Calculated properties

AuGaSSe in R3m, rhombohedral / PBE+D3(BJ) (remark: doubtful) / Ga-site bond length averaged over the 7 nearest neighbours 2.932 angstrom